Simulation summary

With MACE-MPA-0+D3(BJ) (machine-learned potential), we obtain for antiperovskite SnSr₃O (remark: without LO-TO splitting) a highest phonon wavenumber at q = 0 (without LO–TO splitting) of 232 1/cm.